Q: What does scalar-relativistic MP2 give for an isolated pair of neutral S and Ar atoms (lowest electronic state found, relative to the separate atoms) (remark: not checked against measurements)?
A: The interaction energy (1.3 Å apart) is 20.93 eV, the interaction energy (1.4 Å apart) is 13.37 eV, the interaction energy (1.5 Å apart) is 8.640 eV, the interaction energy (1.6 Å apart) is 5.690 eV, the interaction energy (1.8 Å apart) is 2.754 eV and the interaction energy (2 Å apart) is 1.714 eV.

Q: What does scalar-relativistic CCSD(T) give for an isolated system of one neutral nickel atom and one neutral zirconium atom (state: lowest found, energy reference: free atoms) (remark: not checked against measurements)?
A: The interaction energy (1.6 Å apart) is 2.060 eV and the interaction energy (1.8 Å apart) is -1.377 eV.

Q: What does r2SCAN give for wurtzite AlN with Lu on 16.7% of the cation sites ((0001) film at -1% biaxial strain, one quasi-random Al40Lu8N48 cell) (remark: not checked against measurements)?
A: The longitudinal sound speed along c at open circuit is 8.34 km/s.

Q: What does rev-vdW-DF2 give for cyclo[CH₂CH₂CHCHCH]* on N/Ti-terminated TiN(100)?
A: The shortest bond from adsorbate C to surface Ti is 2.35 Å and the longest C-C bond length within the adsorbate is 1.56 Å.